Simulation summary

| formula | space group | case | method | remark | result | experiment |
|---|---|---|---|---|---|---|
| Ba2SrAl2As4 | C2/m | (010) surface, 8.3 Å film | HSE12s | - | calculated smallest valence-to-conduction band gap at the same k-point 0.436 eV | - |
| Ir-Co compound IrCo | R-3m | (10-11) surface, d_slab = 6.8 Å | PBEsol+DMFT | - | maximum dynamically screened moment of a d shell in the paramagnetic state 0.963 μB; largest equal-time local magnetic moment of any d shell 1.687 μB; effective mass enhancement 2.089 | - |
| Fe-Co-Pd compound Fe2Co3Pd3 | P3m1 | (11-20) surface, d_slab = 6.6 Å | HSE | - | magnetic moment per atom 1.69 μ_B/atom | - |
| Pt-Ni compound PtNi2 | C2/m | (100) surface, d_slab = 3.9 Å | HSE | doubtful: it includes the strain energy of another functional's geometry | γ_surf 1.57 J m-2 | - |
| Gd2Ge2O7 | P1 | Sn substituting for Ge (site 4 of 4), 1 in 8 | GGA-PBEsol | - | M_tot per cell 56 μB; largest local magnetic moment (spin contribution) 6.888 μB | - |
| InSTe | Cmcm | (010) surface, d_slab = 13.8 Å | DFT-LDA | - | work function Φ 5.95 eV | - |
| Y3Ge2 | P4/mbm | (101) surface, 3.7 Å film | AM05 | doubtful: it includes the strain energy of another functional's geometry | γ_surf 1.55 J m-2 | - |
| Nb-Pd-Al compound NbPd12Al3 | P4/mmm | substitutional Zn on the Pd site (site 2 of 5), doped with 8.33% zinc | HSE12s | - | electronic DOS in a window of about ±0.4 eV centered on the Fermi energy 0.173 states/eV per atom | - |
| Hf-In-Al compound Hf9In2Al | P4/mmm | neutral In monovacancy, 24-atom host supercell, chemical potentials taken from the elemental phases | GGA-PBEsol | - | formation enthalpy 3.56 eV | - |
| bismuth selenide (Bi2Se3) | P-1 | neutral Se monovacancy (4-fold site), periodic cell with 30 atoms | HSE | - | calculated largest eigenvalue gap in the neighborhood of the Fermi level 1.018 eV; calculated HOMO-LUMO gap 1.018 eV | undoped Bi2Se3 (tetradymite type, R-3m): band gap 0.28 eV |
| Al3As2InN2 | P3m1 | (11-20) surface, d_slab = 5.5 Å | GGA-PBEsol | - | calculated smallest valence-to-conduction band gap at the same k-point 0.764 eV | - |
| W-Ru-Ni compound WRuNi2 | P4/mmm | - | HSE | - | calculated bandgap energy 0.00 eV | - |